First-principles data

Task: estimate the vdW-DF2 result for ZnN2F2 in #12.
Answer: lowest optical phonon at the zone centre (negative if imaginary) 55.33 cm⁻¹

Task: estimate the PET-OMat-S (machine-learned potential) result for Ti3CuRh2 in #123 (remark: without LO-TO splitting).
Answer: highest zone-center phonon frequency 235 cm-1